Calculations on S-site Br (BrS) in AsAuS [Pca21] (Δμ at the growth limit of lowest defect ΔH_f) with r2SCAN+rVV10 with HSE06 band edges yield a midgap formation energy of 1.77 eV.

With r2SCAN with HSE06 band edges, we obtain for an O vacancy (VO) in BBa3O3P [P63/mmc] (Δμ at the growth limit of lowest defect ΔH_f) (remark: further charges may be stable) a midgap formation energy of 1.17 eV.